Calculated properties

Hf3Zr4N7 (C2/m), neutral C interstitial, 42-atom cell, from the pure elements | MACE-MPA-0 (machine-learned potential) | formation energy: 3.58 eV
HfTiNi2GaBi (Fdd2) | r²SCAN | volume: 17.5 Å³/atom
hexagonal yttrium gold oxide (YAuO2) (#194), (10-10)-oriented surface, 9.2 Å film | r²SCAN | ionization energy: 5.48 eV
tetragonal Sr-Mg-Ir compound SrMg2Ir2 (#139), (100)-oriented surface, 6.5 Å film | HSE | calculated band gap: 0.00 eV
TaPt (P4/mmm), (110) surface, 13.8 Å film | GGA-PBEsol | work function: 4.57 eV
As10Te3 (R-3m), neutral As vacancy (site 1 of 5), 52-atom cell, As-rich | r2SCAN+D3(BJ) | formation energy: 1.29 eV
orthorhombic Ti-Ni-Al compound TiNiAl2 (#63), (001)-oriented surface, 9.4 Å film | MEAM (force field) | surface energy: 1.90 J/m2
trigonal CuBaTeO6 (#149), (11-20)-oriented surface, 10.3 Å film | SG4 | ionization energy: 6.51 eV
monoclinic zirconium carbide (Zr6C5) (#12), neutral C vacancy (site 3 of 3), 33-atom cell | r²SCAN | density of states within about 0.4 eV of the Fermi level: 0.302 states/eV per atom
rock salt strontium polonide, (001)-oriented surface, 6.8 Å film | HSE | calculated smallest direct gap: 2.659 eV
cubic molybdenum dioxide (MoO2) (#225), (311)-oriented surface, 8.9 Å film | GGA-PBEsol | surface energy: 1.99 J/m2
tetragonal barium niobium nickel arsenide (BaNbNiAs2) (#119), neutral Ba vacancy, 25-atom cell, from the pure elements | MACE-MPA-0 (machine-learned potential) | formation energy: 2.39 eV
δ1-molybdenum mononitride | r2SCAN+rVV10+SOC | density of states within about 0.4 eV of the Fermi level: 0.544 states/eV per atom
tetragonal Ti-Pd-Bi compound TiPd6Bi (#123), neutral Pd vacancy (next to 2 Bi, 8 Pd and 2 Ti), 32-atom cell, from the pure elements | rev-vdW-DF2 (remark: doubtful: it includes the strain energy of another functional's geometry) | formation energy: 1.34 eV
In3Al5P8 (R3m) | HSE12 | calculated widest gap near the Fermi level: 2.143 eV | calculated gap between filled and empty levels: 2.143 eV
orthorhombic La-Rh-Sn compound La2RhSn4 (#38), (010)-oriented surface, 11.5 Å film | GGA-PBEsol | mean distance to the nearest neighbour: 2.839 Å | shortest distance between two atoms: 2.552 Å
GeS2 (Fdd2), (010) surface, 15.0 Å film | HSE | electron affinity: 4.26 eV
cubic yttrium gallium oxide (Y3GaO) (#221) | GGA-PBEsol | density of states within about 0.4 eV of the Fermi level: 0.551 states/eV per atom
cubic potassium zirconium tantalum oxide (K2ZrTaO6) (#225), Hf incorporated on the Zr sublattice, 1 in 4 | r2SCAN+SOC | density of states within about 0.4 eV of the Fermi level: 0.481 states/eV per atom
KMnVF6 (P312), (11-20) surface, 10.9 Å film | HLE16 | net magnetic moment: 0.78 μB/atom
Pb7S5Se2 (C2/m), Au substituting for Pb (site 4 of 4), 1 in 21 | r²SCAN | substitution energy: 2.22 eV
monoclinic yttrium indium iodide (YInI6) (#5), atomically thin sheet, 2 layers | r2SCAN+D3(BJ) | cleavage energy: 0.18 J/m2
monoclinic titanium tantalum silicide (Ti2Ta3Si4) (#14) | HSE | calculated band gap: 0.00 eV
hexagonal iron aluminum gallium silicide (Fe6AlGaSi4) (#191) | PET-OMat-S (machine-learned potential) | formation energy: -0.32 eV/atom